SiO₂/strained-Si₀.₇₅Ge₀.₂₅(001) (in-plane lattice constant of Si), Ge atom (bonded to 4 Si at 2.39 to 2.54 Å; 2.3 Å from the defect's centre; 0.5 Å into the Si0.75Ge0.25 from the interface) at a Ge vacancy (charge -1; spin moment 1 μB; 2.1 Å into the Si0.75Ge0.25 from the interface) in a stack / PBEsol ΔSCF on HSE06 geometries (remark: atoms' shifts narrowly missed their lab check; one small model of the interface; the alloy is an ordered stand-in; the mean of any spin-split line) / ΔBE (Ge 2p, same atom, with defect minus without) -0.51 eV
GeO2 on Ge(001), Ge atom (bonded to 3 O at 1.75 to 1.76 Å and 1 Ge at 2.47 Å; 1.4 Å from the defect's centre; 1.0 Å into the amorphous GeO2 from the interface) at an O vacancy (charge 0; 0.1 Å into the amorphous GeO2 from the interface) in a stack / HSE06 ΔSCF (remark: atoms' shifts narrowly missed their lab check; one small model of the interface) / ΔBE (Ge 2p, same atom, with defect minus without) -0.71 eV
coherent Si₀.₅Ge₀.₅/Si(001) heterostructure with Si₀.₅Ge₀.₅ strained to the substrate, Ge atom (bonded to 2 Ge at 2.46 Å and 1 Si at 2.46 Å; 2.0 Å from the defect's centre; 6.5 Å into the Si0.5Ge0.5 from the interface) at a Ge vacancy (charge -1; spin moment 1 μB; 7.8 Å into the Si0.5Ge0.5 from the interface) in a stack / PBEsol ΔSCF on HSE06 geometries (remark: atoms' shifts narrowly missed their lab check; one small model of the interface; the mean of any spin-split line) / Ge 2p binding energy shift referenced to the average in the interior of defect-free Si₀.₅Ge₀.₅ -0.69 eV